First-principles data

crystal  space group  case  theory  ¹⁴N nuclear quadrupole coupling constant [MHz]  integrated spin magnetization in the atom's Voronoi volume [electrons]
wurtzite GaN  P63mc  Li on Ga's site next to S on N's site, charge 0, spin 1/2, about Cs symmetry, nucleus: N with 4 Ga at 1.94 to 1.96 Å, 3.0 Å from the atom with the most spin, mean of 2 alike  r²SCAN on HSE06 geometries  0.19  0.048
wurtzite AlN  P63mc  Mn on Al's site, charge -1, spin 5/2, about C3v symmetry, nucleus: N with 3 Al at 1.84 to 1.85 Å and 1 Mn at 2.08 Å, 2.08 Å from the atom with the most spin  r²SCAN on HSE06 geometries  -0.01  0.082